non-crystalline La2Si2O7, reaction La-O + H2 → La-H + H-O of one molecule with one La-O bond, reactant state with adjacent molecule, typical La–O bond 2.43 Å, attacked La with 8 O, leaving O bonded to 1 Si and 2 La, angles to the bond 108° and 157° / r2SCAN+rVV10 (remark: a learned potential made the glass) / La–O distance (attacked atom to leaving atom) 2.45 Å / distance of the molecule's attacking hydrogen atom from the attacked lanthanum atom 3.38 Å / distance d(H–H) between the molecule's attacking atom and the atom being transferred 0.74 Å / distance between the leaving-group oxygen and the transferring hydrogen 2.87 Å
H-terminated Si(111) (one H per top-layer Si atom), Ta atom (bonded to 5 F and H) of intact adsorbed TaF5, surface concentration Γ = 0.87 nm⁻² / r2SCAN on r2SCAN+rVV10 geometries / net Bader charge of the tantalum atom in the ground state 3.08 e
gas-phase ligand exchange between HfHCl3 and SiH4 to form HfH2Cl2 and SiH3Cl / ωB97M-V//ωB97X-D3(BJ) / transmission coefficient κ (Eckart tunneling, highest TS, 100 °C) 1 / transmission coefficient κ (Eckart tunneling, highest TS, 200 °C) 1 / transmission coefficient κ (Eckart tunneling, highest TS, 300 °C) 1 / transmission coefficient κ (Eckart tunneling, highest TS, 400 °C) 1
antipolar orthorhombic (Pbca) HfO2 with Al on 3.12% of the cation sites and H on 1.56% of the anion sites, stress-free, one quasi-random Hf31AlO63H cell / r2SCAN+rVV10 (remark: not checked against measurements) / short lattice constant of the pseudocubic cell 4.981 Å / intermediate pseudo-cubic cell parameter 5.031 Å / longest pseudocubic lattice parameter 5.204 Å
dissociation step *CH2C → *CH2 + *C on the (110) facet of CoAl terminated by both Al and Co / harmonic transition-state theory on optB88-vdW//rev-vdW-DF2 (remark: the same calculation in rev-vdW-DF2 missed its lab check on barriers) / log10(k_rev/s⁻¹) at 300 °C, per site at unit coverages 0.6
W substituting on the Si sublattice at the symmetric Σ9 (221)[1-10] tilt grain boundary in C1 (fluorite) CoSi2, solute coverage of one atom per 1.27 nm² / RPBE (remark: not checked against measurements) / Rice-Wang embrittlement energy per solute atom, signed negative for embrittlers and positive for cohesion enhancers, solute at its lowest-energy site on either fracture surface 0.58 eV
hydroxylated m-HfO2(-111) (2.3 terminal OH and 2.3 μ-OH per nm²), band of the symmetric C-H stretch of CH3 bonded to C (2 modes per cell) at the reacting site after the step O-H* + GaEt3 → O-GaEt2* + C2H6, A_cell = 1.3 nm² / DFT (PBEsol) (remark: the product may have lower forms) / average interatomic distance in the bonds that stretch 1.108 Å
TS(Sn(CH3)4 + H → Sn(CH2)(CH3)3 + H2, gas-phase abstraction), on the doublet surface / ωB97X-D3(BJ) / r(C–H) for the bond being broken 1.38 Å / MBO of the breaking C–H bond 0.44 / forming H–H bond length 0.93 Å / MBO of the forming H–H bond 0.53
H-terminated Ge(100)-(2×1) (one H per dimer atom), recoil ejection of H from the surface, 1.28 nm² cell at 0 K, topmost H with 1 H-Ge bond to the surface, kick at 50° from the outward normal and a random open azimuth / r2SCAN+rVV10 on r2SCAN geometries (remark: the same calculation in r2SCAN missed its lab check on differences between elements' cohesive energies) / energy cost of removing a neutral hydrogen atom with all atomic positions fixed 3.17 eV
substitutional NO at the Se site in a freestanding InSe monolayer / HSE06 hybrid DFT (remark: a lower bound, as the guest's own compounds aren't counted; not checked against measurements) / ΔH_f of the neutral defect, In-rich, N referenced to N2 gas and O to O2 gas 0.42 eV / ΔH_f of the neutral defect, Se-rich, N referenced to N2 gas and O to O2 gas 1.71 eV
4H-silicon carbide, complex of a gallium-on-silicon substitution and a vanadium-on-silicon substitution, 4H polytype, charge -1, spin 1/2, on the hexagonal site of Si and the quasi-cubic site of Si, about Cs symmetry, nucleus: Si with 4 C at 1.85 to 1.90 Å, 3.11 Å from the atom with the most spin, mean of 2 alike / r2SCAN on HSE06 geometries (remark: the isotropic part lacks core polarization) / isotropic HFCC of ²⁹Si -28.1 MHz / ²⁹Si anisotropic HFCC A_aniso (A∥ = A_iso + 2A_aniso) -1.81 MHz
beta-Ga2O3 (space group C2/m), Ca on Ga's site next to Li on Ga's site, charge -2, spin 1/2, on the Ga site with 4 O at a mean 1.84 Å and the Ga site with 6 O at a mean 2.00 Å, about C1 symmetry, nucleus: O with 2 Ga at 1.78 to 1.84 Å and 1 Li at 1.84 Å, 2.66 Å from the atom with the most spin / PBEsol on HSE06 geometries / a_iso(¹⁷O) -12.5 MHz / uniaxial hyperfine constant b of the oxygen-17 nucleus (A∥ = a + 2b) -24.1 MHz / C_Q(¹⁷O) -4.58 MHz / Voronoi spin population of the atom 0.155 electrons